{"formula": "rock-salt NaI(110) with an antifluorite Mg2Si(110) overlayer, coincidence cell 2", "xc": "r2SCAN+rVV10", "work of separation [J/m²]": 0.390, "shortest distance across [Å]": 2.85, "interface dipole [eV]": 0.920}
{"formula": "tetragonal MgAs4(100) with a TiO2(112) (I4_1/amd) overlayer", "xc": "r2SCAN+rVV10", "work of separation [J/m²]": 0.533, "shortest distance across [Å]": 1.97, "interface dipole [eV]": 0.754}
{"formula": "Fm-3m KF(100) on P-421m BaTe3(001)", "xc": "r2SCAN+rVV10", "work of separation [J/m²]": 0.127, "shortest distance across [Å]": 3.44, "interface dipole [eV]": -0.181}
{"formula": "orthorhombic TiSi(110) with an anti-ThCr2Si2-type Gd2BiO2(101) overlayer", "xc": "r2SCAN+rVV10", "work of separation [J/m²]": 1.38, "shortest distance across [Å]": 1.88, "contact potential [eV]": -2.17}
{"formula": "cubic PbTiO3(110) with an orthorhombic CaZrO3(100) overlayer, coincidence cell 2", "xc": "r2SCAN+rVV10", "work of separation [J/m²]": 2.76, "shortest distance across [Å]": 1.91, "interface dipole [eV]": 0.388}
{"formula": "scheelite-type HfGeO4(001) with a hexagonal AlN(10-10) overlayer", "xc": "r2SCAN+rVV10", "work of separation [J/m²]": 1.47, "shortest distance across [Å]": 1.81, "interface dipole [eV]": 0.00934}
{"formula": "chalcopyrite AgAlTe2(101) with a tetragonal MoO2(101) overlayer", "xc": "r2SCAN+rVV10", "remark": "this method failed a lab check: work of separation", "work of separation [J/m²]": 0.851}
{"formula": "monoclinic MoO2(10-1) with a tetragonal Ta5Ge3(101) overlayer", "xc": "r2SCAN+rVV10", "work of separation [J/m²]": 3.50, "shortest distance across [Å]": 1.98, "contact potential [eV]": -0.871}
{"formula": "cubic CaS(100) with a tetragonal FePt(001) overlayer", "xc": "r2SCAN+rVV10", "remark": "this method failed a lab check: work of separation", "work of separation [J/m²]": 1.22}
{"formula": "Fm-3m LiF(100) on P41212 MgAs4(101)", "xc": "r2SCAN+rVV10", "work of separation [J/m²]": 0.311, "shortest distance across [Å]": 1.98, "interface dipole [eV]": -1.34}
{"formula": "orthorhombic MoO3(100) with a hexagonal C(0001) overlayer", "xc": "r2SCAN+rVV10", "remark": "this method failed a lab check: work of separation", "work of separation [J/m²]": 0.327}
{"formula": "cubic ZrN(100) with a hexagonal NiSb(10-10) overlayer", "xc": "r2SCAN+rVV10", "work of separation [J/m²]": 1.41, "shortest distance across [Å]": 2.90, "contact potential [eV]": 2.57}
{"formula": "P-6m2 GaSe(0001) on I4/mmm Bi2O2Se(101)", "xc": "r2SCAN+rVV10", "work of separation [J/m²]": 0.266, "shortest distance across [Å]": 3.37, "interface dipole [eV]": -0.00366}
{"formula": "cubic ZrN(100) with a cubic SrMg(100) overlayer", "xc": "r2SCAN+rVV10", "work of separation [J/m²]": 1.50, "shortest distance across [Å]": 2.15, "contact potential [eV]": 1.24}
{"formula": "tetragonal InGaAs2(100) [zincblende (110)] with a β-PbF2(110) overlayer", "xc": "r2SCAN+rVV10", "work of separation [J/m²]": 0.819, "shortest distance across [Å]": 1.90, "interface dipole [eV]": -1.45}
{"formula": "orthorhombic BaCO3(101) with a cubic KMgF3(100) overlayer", "xc": "r2SCAN+rVV10", "work of separation [J/m²]": 0.605, "shortest distance across [Å]": 2.10, "interface dipole [eV]": 0.804}